DFT results

alpha-quartz SiO2 [P3221], Al on Si's site next to interstitial K, in its lowest form at each charge | DD-r²SCAN (remark: the supercell may bias an open shell's anisotropy; depends on the cell's size; not checked against measurements) | dΔE_f/dε for (001) in-plane biaxial strain (positive in tension), q = +1, ε$_{F}$ = 0 at the VBM: -204 meV/% | strain derivative of the defect formation energy for uniaxial stress along [100] (tensile strain positive), charge state +1, E$_{F}$ at the VBM, minimum over defect orientations: -119 meV/% | upper limit over orientations of the formation energy vs. tensile strain slope, uniaxial stress along [100], charge +1, Fermi energy at the valence band edge: -26 meV/%
HfO2 [Pca21], interstitial O, net spin 0 μB at charge +2 and 1 μB at charge +1, in a metastable form at charge +1 | HSE06 (remark: one charge is never the lowest (negative U)) | configuration coordinate displacement ΔQ for the +2/+1 transition: 3.88 amu^½ Å | maximum displacement of any atom between the q = +2 and q = +1 geometries: 0.36 Å